crystal	space group	system	theory	result
orthorhombic Co₂NiAl₃	#65	-	PBEsol+DMFT	largest screened d-shell local moment in the paramagnetic phase 0.281 μ_B; maximum instantaneous local moment of a d shell 1.337 μ_B; quasiparticle mass renormalization 1.482
tetragonal NaBaNb₂O₆	#123	-	PBEsol+DMFT	largest screened d-shell local moment in the paramagnetic phase 0.118 μ_B; maximum instantaneous local moment of a d shell 1.423 μ_B
tetragonal TaCr₂	#141	-	PBEsol+DMFT	largest screened d-shell local moment in the paramagnetic phase 0.209 μ_B; maximum instantaneous local moment of a d shell 1.967 μ_B; quasiparticle mass renormalization 1.218
tetragonal HgFeC₄N₄S₄	#82	B_C defect, 12.5% B doping	PBEsol+DMFT	largest screened d-shell local moment in the paramagnetic phase 4.542 μ_B; maximum instantaneous local moment of a d shell 4.589 μ_B
tetragonal CrPdAu₂	#123	v_Pd⁰ defect, 32-site supercell	PBEsol+DMFT	largest screened d-shell local moment in the paramagnetic phase 4.412 μ_B; maximum instantaneous local moment of a d shell 4.486 μ_B
tetragonal ZrCoGe	#129	(001) facet, thickness t = 12.8 Å	PBEsol+DMFT	largest screened d-shell local moment in the paramagnetic phase 0.310 μ_B; maximum instantaneous local moment of a d shell 1.436 μ_B; quasiparticle mass renormalization 1.442
trigonal HfTa₃Mn₈	#156	Co_Mn defect (site 4 of 4), 12.5% Co doping	PBEsol+DMFT	largest screened d-shell local moment in the paramagnetic phase 1.109 μ_B; maximum instantaneous local moment of a d shell 2.316 μ_B
half-Heusler TiPtGe	#216	Lu_Pt defect, 6.25% Lu doping	PBEsol+DMFT	largest screened d-shell local moment in the paramagnetic phase 0.670 μ_B; maximum instantaneous local moment of a d shell 1.650 μ_B